crystal & case & theory & remark & mean length of the stretching bonds [Å] \\
\hline
a-SiO$_2$ with 4.1 surface OH sites per nm² & band of the antisymmetric C-H stretch of CH3 bonded to N (the higher in wavenumber of 2 such; one mode per cell) at the reacting site after the step (O)2Hf(NEtMe)2* + H2O → (O)2Hf(NEtMe)(OH)* + HNEtMe (earlier: Hf(NEtMe)4 binds at O-H and loses NEtMe as HNEtMe, then the grafted group loses NEtMe as HNEtMe to another O-H), cell covering 1.5 square nanometres & PBEsol & one small patch, and a learned potential made the glass; the product may have lower forms & 1.104 \\